{"formula": "ScAlSi", "sg": "I4/mmm", "case": "on the lattice of ScAlGe", "xc": "SG4", "DOS near EF (about ±0.2 eV) [states/eV per atom]": 0.440}
{"formula": "RhAgCaH6", "sg": "F-43m", "xc": "optB88-vdW", "volume [Å3/atom]": 10}
{"formula": "CaIn3", "sg": "Pm-3m", "xc": "MACE-MPA-0 (machine-learned potential)", "volume [Å3/atom]": 26}
{"formula": "NiPd", "sg": "R-3m", "xc": "EAM (force field)", "volume [Å3/atom]": 13}
{"formula": "ZnNiV2Ti2", "sg": "I-4m2", "xc": "r2SCAN+rVV10", "DOS near EF (about ±0.4 eV) [states/eV per atom]": 1.047}
{"formula": "GaNiO3", "sg": "P63/mmc", "xc": "SevenNet-0 (machine-learned potential)", "softest optical mode frequency at q = 0 (negative if unstable) [1/cm]": 61.70}
{"formula": "AlIn3P3Sb", "sg": "Pmm2", "xc": "r2SCAN50", "theoretical E_gap [eV]": 3.5}
{"formula": "Pb2Se3S", "sg": "Pm", "xc": "PET-OMat-S (machine-learned potential)", "volume [Å3/atom]": 32}